First-principles data

crystal, symmetry, case, method, remark, result
hexagonal Nb3AsTe3, P63/m, -, N12, -, density of states N(E) averaged over approximately EF ± 0.4 eV 0.473 states/eV per atom
tetragonal Ti2Pd2Ni2InAl, P-4m2, "point defect Li_Pd, sublattice concentration 1/8", r²SCAN+rVV10, -, density of states N(E) averaged over approximately EF ± 0.4 eV 0.693 states/eV per atom
Zr5Ru6Al, Immm, "neutral Zr vacancy (site 1 of 3), 24-atom cell", r²SCAN, -, density of states N(E) averaged over approximately EF ± 0.4 eV 0.500 states/eV per atom
trigonal CV2, P-3m1, "point defect Se_C, sublattice concentration 1/9", r²SCAN, -, density of states N(E) averaged over approximately EF ± 0.4 eV 0.609 states/eV per atom
hexagonal Mg2Sc3Pd3 intermetallic, P63/mcm, "point defect Zr_Sc, sublattice concentration 1/12", r²SCAN, -, density of states N(E) averaged over approximately EF ± 0.4 eV 0.707 states/eV per atom
cubic Mg7Au intermetallic, Fm-3m, "point defect Li_Mg (next to 12 Mg), sublattice concentration 1/56", PBEsol, doubtful, density of states N(E) averaged over approximately EF ± 0.4 eV 0.480 states/eV per atom
alpha-TiCr2, -, "point defect Mo_Ti, sublattice concentration 1/8", MS0, -, density of states N(E) averaged over approximately EF ± 0.4 eV 0.611 states/eV per atom
Ir5Al, Cmmm, "Ag substituting for Ir (site 1 of 3), 1 in 30", PBEsol, -, density of states N(E) averaged over approximately EF ± 0.4 eV 0.872 states/eV per atom
niobium molybdenum selenide (NbMoSe4), -, 2D slab, optB86b-vdW, -, density of states N(E) averaged over approximately EF ± 0.4 eV 0.573 states/eV per atom
tetragonal HfBi2 intermetallic, P4/nmm, -, HSE06, doubtful, density of states N(E) averaged over approximately EF ± 0.4 eV 0.294 states/eV per atom
RuSn2, I4/mcm, -, optB88-vdW, -, density of states N(E) averaged over approximately EF ± 0.4 eV 0.654 states/eV per atom
monoclinic calcium zinc fluoride (CaZnF5), C2/c, "point defect Hg_Zn, sublattice concentration 1/4", HSE06, -, density of states N(E) averaged over approximately EF ± 0.4 eV 0.238 states/eV per atom
tetragonal VRu2Zn intermetallic, P4/mmm, -, vdW-DF3-opt1, -, density of states N(E) averaged over approximately EF ± 0.4 eV 0.709 states/eV per atom
trigonal niobium tin sulfide (NbSn3S8), P3m1, "point defect I_S (site 3 of 8), sublattice concentration 1/24", r²SCAN+SOC, -, density of states N(E) averaged over approximately EF ± 0.4 eV 0.284 states/eV per atom
cubic TiNbV4 intermetallic, F-43m, "point defect Zr_Nb, sublattice concentration 1/4", HSE06, doubtful: the cell isn't fully relaxed, density of states N(E) averaged over approximately EF ± 0.4 eV 1.308 states/eV per atom
tetragonal magnesium rhodium tin germanide (Mg2Rh4SnGe), P4/mmm, "neutral point defect C_i, cell size N_atoms = 32", BEEF-vdW, -, density of states N(E) averaged over approximately EF ± 0.4 eV 0.491 states/eV per atom
Sc2Ti2N3, P-1, "S substituting for N (next to 3 Sc and 3 Ti), 1 in 15", LDA, -, density of states N(E) averaged over approximately EF ± 0.4 eV 0.415 states/eV per atom
Y4Rh3Pt, P4/mmm, "neutral Rh vacancy (site 1 of 3), 32-atom cell", HSE06, -, density of states N(E) averaged over approximately EF ± 0.4 eV 0.439 states/eV per atom
Au, R-3m, "neutral O interstitial, 27-atom cell", HSE06+D3(BJ), doubtful, density of states N(E) averaged over approximately EF ± 0.4 eV 0.193 states/eV per atom
orthorhombic tantalum niobium molybdenum sulfide (Ta2NbMoS8), Pmm2, "neutral point defect Vac_S (next to 1 Nb and 2 Ta), cell size N_atoms = 24", LDA, -, density of states N(E) averaged over approximately EF ± 0.4 eV 0.413 states/eV per atom
orthorhombic MnSnSb2O8, Cmmm, "neutral point defect O_i, cell size N_atoms = 24", PBEsol+U, not the ground state, density of states N(E) averaged over approximately EF ± 0.4 eV 0.113 states/eV per atom; spin polarization near the Fermi level 91.07 %; total spin magnetic moment of the cell 9.974 Bohr magnetons; largest local spin magnetic moment μ_spin 4.581 Bohr magnetons
cubic iron germanide (Fe13Ge3), Pm-3m, "point defect Ag_Fe (site 2 of 4), sublattice concentration 1/26", PBEsol, -, density of states N(E) averaged over approximately EF ± 0.4 eV 0.954 states/eV per atom; spin polarization near the Fermi level -7.85 %; total spin magnetic moment of the cell 47.11 Bohr magnetons; largest local spin magnetic moment μ_spin 2.526 Bohr magnetons
Co4Ni3Cu3, P3m1, -, WC, -, density of states N(E) averaged over approximately EF ± 0.4 eV 0.980 states/eV per atom; spin polarization near the Fermi level -59.14 %; largest local spin magnetic moment μ_spin 1.662 Bohr magnetons
Ga4AlAsSb4, R3m, "Ge substituting for Ga (site 4 of 4), 8.33% Ge", PBEsol, -, density of states N(E) averaged over approximately EF ± 0.4 eV 0.151 states/eV per atom
CaTi2O4, Cmcm, "Te substituting for Ti, 1 in 12", OFR2, -, density of states N(E) averaged over approximately EF ± 0.4 eV 0.370 states/eV per atom
orthorhombic tantalum molybdenum selenide (TaMo3Se8), Pmm2, -, r²SCAN+D3(BJ), -, density of states N(E) averaged over approximately EF ± 0.4 eV 0.293 states/eV per atom
tetragonal nickel zirconium germanide (Ni2ZrGe2), I4/mmm, "point defect Si_Ge, sublattice concentration 1/10", HSE06, -, density of states N(E) averaged over approximately EF ± 0.4 eV 0.391 states/eV per atom
tetragonal Pt2CuAl intermetallic, P4/mmm, "point defect In_Cu, sublattice concentration 1/8", MVS, -, density of states N(E) averaged over approximately EF ± 0.4 eV 0.215 states/eV per atom
tetragonal Ca2ZnGa4Al3 intermetallic, P-4m2, "point defect Sn_Zn, sublattice concentration 1/4", WC, -, density of states N(E) averaged over approximately EF ± 0.4 eV 0.227 states/eV per atom
hexagonal MoIr3 intermetallic, P63/mmc, "point defect Zr_Ir, 5.56% Zr doping", PBEsol, -, density of states N(E) averaged over approximately EF ± 0.4 eV 0.684 states/eV per atom
tetragonal Mg4LaGa3 intermetallic, P4/mmm, "neutral point defect Ga_Mg, cell size N_atoms = 32", r²SCAN, -, density of states N(E) averaged over approximately EF ± 0.4 eV 0.304 states/eV per atom
Pt5Al3, Pbam, "Ag substituting for Pt (next to 5 Al and 7 Pt), 1 in 20", HSE06, -, density of states N(E) averaged over approximately EF ± 0.4 eV 0.247 states/eV per atom